Pb4SnSe5 (R-3m) was studied in r2SCAN+rVV10, where its magnetic moment equals 0.00 μB/atom. Rb4Ni3PtF12 (P4/mmm) was studied in r2SCAN+U, where its magnetic moment equals 0.00 μB/atom. L12 TaIr3 was studied in DFT (r2SCAN), where its magnetic moment equals 0.00 μB/atom. Y3FeC (Cmcm) was studied in DFT-PBE, where its magnetic moment equals 0.00 μB/atom.